DFT results

Task: estimate the HSE06 on r²SCAN geometries result for a Ga atom (bonded to 4 O; 3.16 Å from the defect) at interstitial H (charge -1; as H on metal; nearest metals Zn at 1.6 Å, Zn at 1.9 Å, Zn at 2.8 Å, Zn at 3.0 Å and In at 3.1 Å) in amorphous In-Ga-Zn-O (In:Ga:Zn = 2:1:3) (remark: such values missed their lab check; a learned potential made the glass; the structure isn't a minimum in HSE06; usually not the lowest form at this charge; the sign means little, as η is near 1).
Answer: quadrupole coupling C_Q of ⁷¹Ga 6.7 MHz

Task: estimate the r²SCAN-D4//ωB97X-D3(BJ) result for RuF(CO)₂⁻ formation from gaseous RuF(CO)₃ by electron-induced dipolar dissociation with loss of CO⁺ (remark: not checked against measurements).
Answer: thermochemical threshold energy at 0 K 12.46 eV